First-principles data

Formula; Symmetry; System; Functional; Remark; γ_surf [J/m^2]
InO6V2; C2/m; (10-1)-oriented surface; DFT (r2SCAN); -; 0.67
BiInS2; P2_1/m; (11-2)-oriented surface; r²SCAN+rVV10; -; 0.45
Ce3GeTe2; C2/m; (111) surface; DFT (r2SCAN); -; 0.85
Si2Te3; P-31m; (0001)-oriented surface; r²SCAN+rVV10; -; 0.16
Al2Zn3; R-3m; (01-15)-oriented surface; DFT (r2SCAN); -; 0.69
Cu2CdSnSeS3; Cm; (10-1) surface; r²SCAN+rVV10; may be polar; 0.62
Br6SeTl2; I4/m; (101)-oriented surface; DFT (r2SCAN); -; 0.07
As3Pb2Sn2; R-3m; (10-14)-oriented surface; r²SCAN+rVV10; -; 0.59
CuNi3O6; P-1; (-121)-oriented surface; DFT (r2SCAN); -; 0.98
Hf3InN; Pm-3m; (111)-oriented surface; DFT (r2SCAN); -; 1.53
Zr3Ag4Zn2; Cccm; (111) surface; r²SCAN+rVV10; -; 1.85
AlPdSc2; Fm-3m; (311)-oriented surface; DFT (r2SCAN); perhaps lowered by a distortion; 1.46
orthorhombic NiSiTi; Pnma; (112)-oriented surface, non-spin-polarized; DFT (r2SCAN); -; 2.37
NSiTi2; P6_3/mmc; (10-11)-oriented surface; DFT (r2SCAN); -; 1.93
Ga2PbTe4; Cccm; (021)-oriented surface; r²SCAN+rVV10; -; 0.34
Ba3SrCa2W2O12; P1; (001) surface; r²SCAN+rVV10; may be polar; 1.99